{"compound": "Cu₆IrNi", "space_group": "P4/mmm", "method": "WC", "density of states within about 0.2 eV of the Fermi level [states/eV per atom]": 0.748}